1. Ag₂InAlO₄ [P-3m1, No. 164], N replacing O, 2d site at (1/3, 2/3, 0.09): r2SCAN with HSE06 band edges (remark: further charges may be stable) unpaired-spin count for q = 0 1, unpaired-spin count for q = -1 0.00
2. SrTiSi₂O₇ [Cmcm, No. 63], neutral Si vacancy defect, Si-rich conditions: DFT (r2SCAN) total moment difference (final − initial) 0.0 Bohr magnetons
3. Cu3Nb2O8 [P-1], Cu migration by the vacancy mechanism, charge: 2, path: the easiest: HSE06 on a learned potential's paths E_mig 0.87 eV
4. PbMg₃Br₈ [R-3m, No. 166]: r2SCAN+rVV10 electron affinity (EA) of a single layer 2.89 eV, geometric thickness of one layer (without vdW radii) 3.10 Å, single-layer strain on separation from the parent crystal -0.2 %, interlayer distance in the bulk crystal 6.27 Å, shortest interlayer contact 3.83 Å
5. Y₃Al₅O₁₂ garnet, Ru replacing Y: hybrid DFT (HSE06) E(1+/2+) - E_VBM 0.87 eV, E_CBM - E(1+/2+) 5.43 eV, E(0/1+) - E_VBM 2.21 eV, donor ionization energy (0/1+) 4.09 eV, acceptor ionization energy (1-/0) 3.75 eV, E_CBM - E(1-/0) 2.56 eV
6. alpha-WSi₂ (110), top layer WSi₂, then WSi₂: DFT (r2SCAN) azimuthally averaged tensile surface stress 2.4 N/m
7. In₂Te₃ [I4₁md, No. 109], Sb replacing Te, crystallographic site 8b, atomic coordinates (0, 0.24, 0.23): r2SCAN+rVV10 with HSE06 band edges ZPL position for electron capture by a center of charge 0 1.33 eV, reorganization energy for electron capture by the q = 0 defect 0.32 eV, average phonon energy for electron capture in charge state 0 12 meV, Huang–Rhys factor S (lower bound, electron capture, q = 0) 26.6, classical electron capture barrier for charge state 0 0.79 eV, Eem (radiative e⁻ capture, initial charge 0) 1.01 eV
8. C₁₀H₁₆N₂O₇ [P1, No. 1], N vacancy defect, Wyckoff position 1a at (0.05, 0.52, 0.8), chemical potentials set by the host's decomposition phases: r2SCAN+rVV10 with HSE06 band edges formation energy at the VBM for charge state +1 0.68 eV, formation energy at the VBM for charge state 0 1.33 eV, formation energy at the VBM for charge state -1 4.07 eV
9. MnTiSb₂O₈ (010) [Cmmm, No. 65], top layer 2 O, then MnTiSb₂O₄: r2SCAN+U depth of empty surface states below the conduction band minimum 0.14 eV, azimuthally averaged tensile surface stress 1.8 N/m
10. Ho₂Ni₂In (110) [Cmmm, No. 65], top layer Ho, then Ni: DFT (r2SCAN) work function φ 3.14 eV
11. MgBeO2 [Pna21], (110) surface, ending in O over Be, O and Mg, from the bulk band edges: DFT (r2SCAN) ionization potential 6.66 eV
12. monoclinic HfO₂, Sr replacing Hf paired with Sn replacing Hf: hybrid DFT (HSE06) (remark: the host may rearrange around Sn_Hf–Sr_Hf(+1); a lower state of Sn_Hf–Sr_Hf(+1) may be missing; the host may rearrange around Sn_Hf–Sr_Hf(0)) E(0/1+) - E_VBM 0.47 eV, donor ionization energy (0/1+) 5.22 eV
13. Ga2TeS2 [I41md], S vacancy: r2SCAN+rVV10 with HSE06 band edges E_ZPL (hole capture, initial charge -1) 1.96 eV, E_rel (h⁺ capture at q = -1) 0.64 eV, average phonon energy for hole capture in charge state -1 17 meV, lower bound on the electron–phonon coupling strength (Huang–Rhys S) for hole capture at defect charge -1 38.3, classical barrier ΔEb for non-radiative hole capture in the -1 charge state 0.67 eV, luminescence band maximum for radiative capture of a hole by the defect with charge -1 1.31 eV
14. Ba₃SiS₅ (100) [Pnma, No. 62], top layer Ba, then S and 2 S, from the bulk band edges: r2SCAN+rVV10 ionization potential 4.41 eV
15. InVO₄ (011) [Cmcm, No. 63], top layer 2 O, then 2 O and V, from the bulk band edges: DFT (r2SCAN) conduction band minimum below the vacuum level 4.78 eV
16. Ca6Cu2Sn7 [C2/m], (010) surface, ending in Ca6Cu2Sn7 over Ca6Cu2Sn7: DFT (r2SCAN) work function φ 3.46 eV
17. β-Si₃N₄, O interstitial paired with B replacing Si: DFT (r2SCAN) (remark: B_Si–O_i can rearrange into a lower defect) metastable E(2-/1-) - E_VBM 3.02 eV
18. InGeTe₂ (10-11) [R-3m, No. 166], top layer half a layer of Ge, then Te: r2SCAN+rVV10 work function φ 4.44 eV
19. Ba₃(BO₃)As [P6₃/mmc, No. 194], electron self-trapping: DFT (r2SCAN) (remark: no self-trapped carrier was found) polaron stabilization energy 0.00 eV
20. BaNiCuAs2 [I-4m2], (001) surface, ending in half a plane of Ba over As: DFT (r2SCAN) work function φ 1.28 eV
21. MgCdO₂ [R3m, No. 160], Ni replacing Mg: hybrid DFT (HSE06) (remark: further charges may be stable) E(0/1+) - E_VBM 0.86 eV, donor ionization energy (0/1+) 1.31 eV
22. Hf₂(CN₂)N₂ (10-10) [P-3m1, No. 164], top layer half a layer of CN₂, then HfN, from the bulk band edges: DFT (r2SCAN) conduction band minimum below the vacuum level 2.48 eV
23. MgSeO₄ [Pnma, No. 62], interstitial Mg, Δμ from equilibrium with the host's decomposition products: r2SCAN with HSE06 band edges (remark: further charges may be stable) formation energy at the VBM for charge state +2 -3.85 eV, formation energy at the VBM for charge state +1 -0.74 eV, formation energy at the VBM for charge state 0 2.85 eV
24. hexagonal Y2O2S [P-3m1], Cr on Y's site: r2SCAN with HSE06 band edges ZPL position for electron capture by a center of charge 0 2.17 eV, reorganization energy for electron capture by the q = 0 defect 1.07 eV, average phonon energy for electron capture in charge state 0 54 meV, Huang–Rhys factor S (lower bound, electron capture, q = 0) 20.0, classical electron capture barrier for charge state 0 0.28 eV, Eem (radiative e⁻ capture, initial charge 0) 1.10 eV